Simulation summary

[PBEsol] Lu2S2Te [Immm] (remark: without LO-TO splitting): highest zone-center phonon = 318 cm⁻¹